Calculated properties

## monoclinic HfO2 in P21/c, Be on Hf's site, net spin 0 μB at charge 0 and 1 μB at charge -1, in a metastable form at charge -1
r²SCAN results
remark: it has rearranged away from the named sites; the same atoms are lower as another defect; one charge is never the lowest (negative U); the carrier changes its orbital on the way; one vibration describes it poorly; from an extrapolated curve; such barriers missed their lab check, and real ones can be far lower
height of the crossing point above the initial-state minimum in the configuration coordinate diagram, electron capture at q = 0: 0.01 eV
ΔE_b for e⁻ capture (Marcus), initial charge state 0: 0.04 eV